Calculated properties

1. SiMoO5 (C2/c): SevenNet-0 (machine-learned potential) Hill-averaged shear modulus G_H 37.18 GPa, E_VRH 93.35 GPa, highest Γ-point phonon frequency of the simulation cell 1065 1/cm, Poisson's ratio (Hill) 0.255, longitudinal wave velocity of the polycrystalline aggregate 5.564 km/s, shear sound speed (polycrystalline) 3.189 km/s
2. EuAgSF (P4/nmm, No. 129): r²SCAN compression modulus 69 GPa
3. TiV3O6 (R3, No. 146): r²SCAN volume 10.2 Å3/atom
4. Ca2Zn2SiAs (P-6m2, No. 187): GGA-PBEsol volume 20.8 Å3/atom